Formula; Symmetry; Case; Functional; Remark; Result; lab value
Y2AsSb; R-3m, rhombohedral; -; HSE; -; electronic density of states near the Fermi level (within about 0.2 eV) 0.092 states/eV per atom; -
InGaB2N4; I-42m, tetragonal; -; LDA; -; electron effective mass 0.30 m_e; -
vanadium selenide VSe2; P-3m1, trigonal; NM calculation; rev-vdW-DF2; -; computed energy band gap 0.00 eV; -
Au-In-Bi compound Au3InBi; P3m1, trigonal; +2% isotropic strain within the (0001) plane; OFR2; doubtful; strain energy per atom 6.236 meV/atom; -
zinc-blende PbTe; F-43m; -; HSE; -; computed Eg^dir 1.604 eV; PbTe (rocksalt, Fm-3m): smallest direct gap = 0.32 eV (300 K, direct)
Al3GaP4S12Se4; P1; -1% biaxial strain in the (001) plane; HSE; -; computed Eg^dir 3.186 eV; -
Pt-Cu-Ni compound Pt3CuNi4; Pmm2, orthorhombic; -; HSE; -; total magnetic moment per atom 0.61 μ_B/atom; -
Ta-Nb-Pt compound TaNbPt; Fmmm, orthorhombic; in the TaNbNi lattice; HSE; -; computed energy band gap 0.00 eV; -
barium zirconium tin oxide BaZrSnO5; C2/c, monoclinic; -; N12-SX; -; computed energy band gap 4.34 eV; -
Ru-Ni compound RuNi5; Amm2, orthorhombic; +1.2% isotropic strain within the (010) plane; r²SCAN; doubtful; volume 11.3 Å^3/atom; -
rubidium copper tungsten oxide RbCuWO4; I-4, tetragonal; -1.5% isotropic strain within the (001) plane; GGA-PBEsol; -; volume 18.2 Å^3/atom; -
Mg2Cd2S3Se; Cmm2; -; MACE-MPA-0 (machine-learned potential); -; "Voigt–Reuss–Hill shear modulus 15.37 GPa; VRH Young's modulus 41.80 GPa; Poisson's ratio (Hill) 0.360; aggregate compressional wave velocity VP 4.399 km/s; polycrystalline shear wave velocity 2.058 km/s; elastic-constant Debye temperature TD 233.9 K"; -